First-principles data

compound & symmetry & case & functional & remark & result \\
\hline
the reaction SiCl4* → SiCl3* + Cl* on Si-terminated tetragonal MoSi2(112) precovered with 7.3 N per nm² & - & 1.24 nm² cell & rev-vdW-DF2 & not checked against measurements; the surface itself rearranges; the layer rearranges into a lower form than its reference; the layer has a lower arrangement that the search missed; may include a further rebuilding of the surface & surface reaction energy ΔE, each adsorbate in its own cell -0.92 eV \\
O on S's site beside O on S's site in the same plane in free-standing monolayer 2H-MoS2 & - & - & HSE06 & - & equilibrium charge state at midgap 0.00 e; single stable charge state 0.00 e \\
O_N–V_Ga complex at the 180° domain wall parallel to (10$\bar{1}$0) in wz-GaN & - & the zigzag inversion boundary IDB*, charge -2, defect at (0.333, 0.667, 0) and (0.333, 0.667, -0.5) of the non-polar parent's cell, one defect per 99 Å² of wall, wall moving held flat & LDA on r2SCAN+rVV10 geometries & not checked against measurements; the defect partly reverses its neighbours; uncorrected for its images' field, which can attract the wall & barrier to the wall stepping through the defect in the more favorable direction 2.150 eV; E$_{b}$ (wall step through the defect, harder direction) 2.714 eV; overall DW propagation barrier across the defect site (easier direction) 3.723 eV; highest overall energy barrier for domain-wall motion past the defect in the harder direction 4.756 eV \\
amorphous Al$_{2}$O$_{3}$ surface at a coverage of 7.2 OH per nm² & - & surface O atom (bonded to H and Al, and to Al of the adsorbate; 0.2 Å below the adsorbate-free surface's top heavy atom) beside reacted AlMe3 (split into C2H6Al (on O) and CH3 (on Al)), coverage 0.90 per nm² & HSE06 ΔSCF on r2SCAN+rVV10 geometries & its lab check passed, but had no case like this; one small patch, and a learned potential made the glass; the surface is metastable, as it has a lower form; other products may be lower & O 1s core-electron binding energy (CEBE) from the adsorbate-free substrate's vacuum level on a scale anchored to one measured line 537.89 eV; E$_{B}$(O 1s) − E$_{B}$(substrate O 1s) 1.90 eV \\
hydrolytic cleavage of the germanium–tin bond of the GeSn model compound Ge(OH)$_{3}$-SnH$_{3}$ by H2O in an aqueous medium & - & 3 further explicit waters, in pure water, associative path & ωB97M-V/C-PCM//B3LYP-D4 & this method missed its lab check; the change with temperature is unreliable & log10 of the pseudo-first-order Eyring rate constant per bond in s⁻¹ at 80 °C in pure water -8.5; log10 of the pseudo-first-order Eyring rate constant per bond in s⁻¹ at 160 °C in pure water -6.1 \\
amorphous InGaZnO4 (cooled at 3 K/ps) & - & O atom (bonded to 2 In and 1 Zn at 2.00 to 2.20 Å), defect-free, quenched sample 4 & LAK on r2SCAN geometries & such values missed their lab check; a learned potential made the glass & ¹⁷O quadrupole coupling constant (C_Q) 5.62 MHz \\
neutral Nb atom interacting with a neutral Cd atom in vacuum & - & lowest electronic state found, spin-unrestricted & scalar-relativistic r2SCAN & - & mean-square total spin ⟨S²⟩ at a distance of 0.7 Å 3.77; mean-square total spin ⟨S²⟩ at a distance of 0.8 Å 8.76; mean-square total spin ⟨S²⟩ at a distance of 0.9 Å 3.78; mean-square total spin ⟨S²⟩ at a distance of 1 Å 3.77; mean-square total spin ⟨S²⟩ at a distance of 1.1 Å 3.77; mean-square total spin ⟨S²⟩ at a distance of 1.2 Å 3.77 \\
CH$_{2}$C(C)C(C)CH$_{2}$/Ru(10$\bar{1}$5) adsorption system & - & - & r2SCAN+rVV10//rev-vdW-DF2 & the same calculation in rev-vdW-DF2 missed its lab check & formation energy (reference species: CH$_{4}$(g), H$_{2}$(g)) 5.31 eV \\
the gas-phase oxidative addition Ru(cymene) + SiH2Cl2 → Ru(SiH2Cl)(cymene)Cl & - & cymene: p-cymene & ωB97X-D3(BJ) & - & product Si-Cl distance for the bond that was broken 3.08 Å; MBO of the broken Si–Cl bond in the product 0.05; r(Ru–Si) for the bond formed in the product 2.35 Å; MBO of the newly formed Ru–Si bond in the product 0.90; r(Ru–Cl) for the bond formed in the product 2.28 Å; MBO of the newly formed Ru–Cl bond in the product 0.91 \\
CH$_{3}$CCH adsorbate on γ-phase TiAl(110) with Al termination & - & - & rev-vdW-DF2 & - & d(C_ads–Al_surf), shortest 2.07 Å; d(C_ads–Ti_surf), shortest 2.19 Å; largest C-H bond length inside the adsorbate 1.11 Å; longest C–C bond in the adsorbed species 1.52 Å \\
neutral Ag atom interacting with a neutral Sb atom in vacuum & - & lowest electronic state found, the interaction energy over the bare nuclei's repulsion & scalar-relativistic r2SCAN & not checked against measurements & screening function χ at an internuclear separation of 2.4 Å -0.000110 \\
tetragonal (P42/nmc) HfO2 with In on 12.5% of the cation sites and Ta on 12.5% of the cation sites & - & stress-free, one quasi-random Hf24In4Ta4O64 cell & r2SCAN+rVV10 & this method missed its lab check; the tetragonal cell is distorted, and is tetragonal only on average & relative energy (polar Pca2_1 phase = 0) 60.9 meV per formula unit \\
gas-phase reaction Ni(Me-amd)2 + H2O → Ni(OH)(Me-amd) + HMe-amd & - & Me-amd: N,N'-dimethylacetamidinato & PBE0-D3(BJ) & not checked against measurements; the saddle lies below the separated products; the products need a change of spin; the barrier from the reactants' complex may be much higher & single-step enthalpy of the transition state relative to separated reactants at 298 K 19.1 kJ/mol; activation entropy ΔS‡ at 298 K and 1 bar, elementary step, referenced to the isolated reactants -144 J/(mol K) \\
monoclinic HfO2 & P21/c & vacancy of O next to a vacancy of O, charge -3, spin 1/2, on the O site with 4 Hf at a mean 2.20 Å and the O site with 4 Hf at a mean 2.20 Å, about Ci symmetry, nucleus: Hf with 7 O at 2.06 to 2.26 Å, 3.37 Å from the atom with the most spin, mean of 2 alike & PBEsol on HSE06 geometries & - & Voronoi spin population of the atom 0.005 electrons \\
HF adsorbed on amorphous Si$_{3}$N$_{4}$ with 4.3 NH$_{2}$ and 4.3 NH per nm² & - & coverage 0.86 per nm², intact & r2SCAN+rVV10 & one small patch, and a learned potential made the glass; the surface is metastable, as it has a lower form & shortest F-H···N hydrogen bond length, from adsorbate H to acceptor N 1.52 Å; maximum change in F–H bond length upon adsorption 0.091 Å \\
Al$_{3}$Nb & I4/mmm, tetragonal & Nb on the Al site (Nb$_\text{Al}$), the 4d Al site, D022 structure & PBEsol + dilute-defect thermodynamics & not checked against measurements & effective defect formation energy in the stoichiometric compound at low temperature 2.32 eV \\
one Ga atom on free-standing monolayer h-BN with a four-atom hole (one N and its three neighbours) whose 6 rim atoms are replaced by O & - & at the transition state for passing through & r2SCAN+rVV10 & - & E$_{def}$(sheet) 0.06 eV \\
coincidence interface of tetragonal MoSi2(110) with β-Si3N4(0001) & - & matched at 3:1 surface cells, rotated by 29.9°, Si3N4 strained by 3.1% and 2.8% & r2SCAN & an idealized interface; a lower structure may exist & nearest-neighbour Mo–N distance across the interface 2.80 Å; nearest-neighbour Mo–Si distance across the interface 2.46 Å; nearest-neighbour Si–N distance across the interface 1.77 Å; shortest Si-Si distance across the interface 2.51 Å \\
4H-SiC & P63mc & Si on C's site next to interstitial H, 4H polytype, charge 0, spin 1/2, on the hexagonal site of C, about Cs symmetry, nucleus: Si with 4 C at 1.87 to 1.89 Å, 6.48 Å from the atom with the most spin & PBEsol on HSE06 geometries & this charge is never the stable one & Voronoi spin population of the atom 0.014 electrons \\
θ-TaN(0001) with a full layer of NH in the next N sites and adsorbed HCl & - & coverage 1.12 per nm², reacted: split into Cl (unbound) and H (on N), 1 Cl-H bond opened & r2SCAN+rVV10 & not checked against measurements; an idealized termination; other products may be lower & reactive adsorption energy E$_{ads}$ vs. gas-phase adsorbate (more negative = stronger binding) -0.56 eV \\
neutral He atom interacting with a neutral Pd atom in vacuum & - & lowest electronic state found, relative to the separate atoms & scalar-relativistic Hartree-Fock & not checked against measurements & two-body interaction energy at 1.3 Å separation 3.811 eV; two-body interaction energy at 1.4 Å separation 2.454 eV; two-body interaction energy at 1.5 Å separation 1.621 eV; two-body interaction energy at 1.6 Å separation 1.107 eV; two-body interaction energy at 1.8 Å separation 0.578 eV; two-body interaction energy at 2 Å separation 0.348 eV \\
SiCl$_{2}$(ad) → SiCl(ad) + Cl(ad) on Ni/Si-terminated NiSi(111) precovered with 13.0 × 10¹⁴ Si atoms/cm² & - & 1.16 nm² cell & harmonic transition-state theory on r2SCAN+rVV10//rev-vdW-DF2 & the same calculation in rev-vdW-DF2 missed its lab check on clean surfaces' barriers & log10 k$_{f}$(200 °C) in s⁻¹ 5.7; log10 k$_{f}$(300 °C) in s⁻¹ 7.0; log10 k$_{f}$(400 °C) in s⁻¹ 7.9; log10 of the reverse rate coefficient in s⁻¹ per surface site at 300 °C, for unit coverages of the reacting species 4.8; log10 of the reactive sticking coefficient at 300 °C 0.0 \\
H_O (one H on an O site) in amorphous In-Ga-Zn oxide with In:Ga:Zn = 3:1:1 & - & charge +1, with H bonded to In at 1.82 Å, In at 1.99 Å, and 2.48 Å from the nearest O & r2SCAN & a learned potential made the glass; this method's wavenumbers just missed their lab check & highest hydrogen mode frequency, harmonic 1595 cm^-1; H Bader charge -0.43 e \\
bare Ir(111) surface & - & Zr atom (bonded to 4 Cl, and to 2 Ir of the surface) of intact adsorbed ZrCl4, coverage 0.98 per nm² & r2SCAN ΔSCF on r2SCAN+rVV10 geometries & its lab check passed, but had no case like this; its calibration, in a metal, may not carry over; less sure for a transition metal in a compound & Zr 3d5/2 core-level binding energy relative to E$_{F}$ (calibrated against one experimental peak) 180.46 eV \\